First-principles data

Fe2VSi (Fm-3m) by r²SCAN+DMFT at 600 K with a fixed double counting -> resistivity's change with a tenth of the assumed scattering rate 53 %
CoNiO<sub>12</sub>V<sub>4</sub> (P1) by r²SCAN+U -> largest longitudinal piezoelectric stress coefficient 0.05 C/m², largest longitudinal piezoelectric strain coefficient 0.5 pC/N, largest piezoelectric shear coefficient 1.0 pC/N, hydrostatic piezoelectric coefficient 0.3 pC/N, largest transverse coefficient e31,f of a clamped film 0.07 C/m²
O<sub>7</sub>Sc<sub>2</sub>Ti<sub>2</sub> (C2/m) by r²SCAN+rVV10 -> energy of formation -3.6 eV per atom
Ge<sub>4</sub>O<sub>9</sub>Sr (P321) by MPB, on r²SCAN with the gap of HSE06 -> shortest wavelength at which a waveguide's dispersion is anomalous 622 nm
BeCu<sub>2</sub>S<sub>4</sub>Sn (I-42m) by r²SCAN -> lattice thermal conductivity along a at 300 K by the Boltzmann equation in r2SCAN 7.31 W/(m K), lattice thermal conductivity along b at 300 K by the Boltzmann equation in r2SCAN 7.31 W/(m K), lattice thermal conductivity along c at 300 K by the Boltzmann equation in r2SCAN 6.87 W/(m K), free path beyond which half of the heat is carried at 300 K by the Boltzmann equation in r2SCAN 128.6 nm, mean lattice thermal conductivity with one isotope of each element at 300 K by the Boltzmann equation in r2SCAN 7.25 W/(m K), share of the heat-carrying phonons' scattering that is by four-phonon collisions at 300 K by the Boltzmann equation in r2SCAN 12.5 %
Mg<sub>2</sub>O<sub>8</sub>Ti<sub>3</sub> (P6<sub>3</sub>mc) by r²SCAN -> electronic permittivity by r2SCAN 4.59
Ag<sub>6</sub>Sn<sub>2</sub>Sr (P4/mmm) by r²SCAN -> bulk modulus 68 GPa
Sr2TeCl2 (P-3m1) by Boltzmann equation in r²SCAN+rVV10 -> share of the lattice thermal conductivity that is tunnelling between modes in r2SCAN with dispersion forces at 300 K 4.00 %, ratio of the best direction's lattice thermal conductivity to the worst's at 300 K by the Boltzmann equation in r2SCAN 1.13, lattice thermal conductivity in its worst direction at 300 K by the Boltzmann equation in r2SCAN 2.77 W/(m K), mean width of the phonons, as a share of their frequency, in r2SCAN with dispersion forces at 300 K 2.2 %, mean lattice thermal conductivity at 300 K by the Boltzmann equation in r2SCAN 2.89 W/(m K)
AuGaSn (P4/nmm) by r²SCAN+rVV10 -> bulk modulus 84 GPa
ordered BaHf<sub>0.25</sub>Ti<sub>0.75</sub>O<sub>3</sub> (I4mm) by HSE06 -> density 6.69 g/cm³, energy above competing phases 8 meV/atom
Sn<sub>5</sub>Te<sub>6</sub> (R-3m) by r²SCAN+rVV10 -> bulk modulus 36 GPa
ordered In<sub>0.25</sub>Ga<sub>0.75</sub>Te (I422) by r²SCAN -> net moment 0.0 μB per atom